DFT results

ωB97M-V/SMD//B3LYP-D4 gives the aqueous oxidation of the Ge-Si bond of GeH(GeH3)2-SiH3 (a cluster model of SiGe) by HO2⁻ (3 further explicit waters, etchant at 1 mol/L, an alternative to the lowest path found, multistep oxidation) (remark: this method missed its lab check; ωB97M-V's barriers for Ge and SiGe are far above those from measured etch rates) a Gibbs free energy barrier at 25 °C (largest rise from the reactants or any preceding minimum) of 50.7 kJ/mol.
r2SCAN-D4/SMD//B3LYP-D4 predicts that the aqueous reaction Si(NHSiH3)2F-NHSiH3 + HF + HCl (Si–N cleavage, silicon nitride cluster model) (3 extra explicit H2O, [preassociated etchant] = 1 M, associative mechanism) (remark: this method missed its lab check; ωB97M-V's Si-N barriers are far below those from measured etch rates) has a Gibbs free energy barrier at 25 °C (largest rise from the reactants or any preceding minimum) of 45.0 kJ/mol and a common logarithm of the transition-state theory (TST) rate per bond per second with 1 molar pre-associated etchant at 25 °C of 4.9.
DLPNO-CCSD(T)/CBS//B3LYP-D4 plus ωB97M-V/SMD solvation predicts that the cleavage of the Si-N bond in Si(NH2)2F-NH2 (a Si3N4 model cluster) by aqueous F⁻ (3 additional explicit waters, etchant concentration 1 mol/L, associative mechanism, alternative to the lowest-energy path located) (remark: this method missed its lab check; ωB97M-V's Si-N barriers are far below those from measured etch rates) has a Gibbs free energy barrier at 25 °C (largest rise from the reactants or any preceding minimum) of 86.8 kJ/mol.
r2SCAN-D4/SMD//B3LYP-D4 predicts that the reaction Si(OH)3-SiH3 + H2O (Si-Si cleavage, aqueous, Si cluster model) (alt. to lowest path found, associative mechanism, pure H₂O, 4 additional explicit H₂O) (remark: this method missed its lab check) has a Gibbs free energy barrier at 25 °C (largest rise from the reactants or any preceding minimum) of 87.6 kJ/mol.